DFT results

Al2Ti2C3O in #164 by r2SCAN => ΔHf -1.08 eV atom⁻¹
HfCaO in #59 by r2SCAN => ρ 7.78 g/cm3, formation energy ΔEcp relative to the most competing phases 45 meV atom⁻¹, cohesive energy 5.86 eV atom⁻¹, DOS(EF) 0.24 per eV per atom
NaSbF6 in #225 by r2SCAN => bulk modulus K 25 GPa
LuFeC in P42/mmc, element: C, hole: whole by r2SCAN, with a whole hole => C K-edge XANES first-peak cross section (full core hole) 1.500 Mb
ordered Mg0.5Cd0.5Se in #33 by r2SCAN+rVV10 => bulk modulus K 52 GPa
Cs4SnGe8 in Cm by r2SCAN => ρ 4.12 g/cm3, cohesive energy 3.06 eV atom⁻¹
Pd2CoSc in #123, double counting: fixed, bands: pbesol, kelvin: 600 by PBEsol+DMFT at 600 K with a fixed double counting => DMFT magnetic-ion character of the band-edge states (lesser of the two edge values, 0 if there is no gap or a broad band defines it) 0.00 %
BaCrRuH7 in P42/mmc by r2SCAN => maximum on-site magnetic moment 2.43 μB, saturation magnetisation μ_0M_s 0.31 T, ferromagnetic stabilization energy relative to the lowest competing magnetic order 5 meV per magnetic atom